Computed values

r2SCAN+rVV10//rev-vdW-DF2 gives WCl6* → WCl5* + Cl* on the Si-terminated tetragonal WSi2(112) surface with 4.8 CH3/nm² preadsorbed (slab area 1.24 × 10⁻¹⁴ cm² per cell) (remark: this method puts whole depositions too far uphill; includes a transfer of charge that depends on the cell, and is probably overstated; an adsorbed state may be short-lived) a reaction energy relative to isolated adsorbed species, without coadsorbate interactions of 0.19 eV.